Q: What does r2SCAN+rVV10 give for InGeTe3 in R-3 (remark: doubtful: it includes the strain energy of another functional's geometry)?
A: The formation energy per atom is -0.26 eV per atom.

Q: What does PBEsol give for Cs4Zn2SnSi in Amm2?
A: The formation energy per atom is -0.10 eV per atom.

Q: What does vdW-DF2 give for Ag2GeTe2S in Cmc2_1?
A: The formation energy per atom is -0.14 eV per atom.

Task: estimate the r2SCAN result for ZnAlPSe in R3m.
Answer: formation energy per atom -0.79 eV per atom

Task: estimate the HSE06 result for Y2Au2Ga in Cmmm.
Answer: formation energy per atom -0.80 eV per atom

Task: estimate the BEEF-vdW result for TaPd in P4/mmm.
Answer: formation energy per atom -0.23 eV per atom

Task: estimate the WC result for half-Heusler ScPdSb in F-43m.
Answer: formation energy per atom -1.08 eV per atom

Task: estimate the r2SCAN+D3(BJ) result for Ca4AsS2Cl in I4/mmm.
Answer: formation energy per atom -2.27 eV per atom

Task: estimate the LDA result for AgH4MoNSe4 in I-4 (remark: doubtful: it includes the strain energy of another functional's geometry).
Answer: formation energy per atom -0.35 eV per atom

Task: estimate the PBEsol result for CsRbScInO4 in P2/m.
Answer: formation energy per atom -2.09 eV per atom

Q: What does r2SCAN give for VFe2 in I4/mmm (remark: doubtful)?
A: The formation energy per atom is -0.13 eV per atom.

Task: estimate the WC result for NaInS2 in P3m1 (remark: doubtful: it includes the strain energy of another functional's geometry).
Answer: formation energy per atom -0.84 eV per atom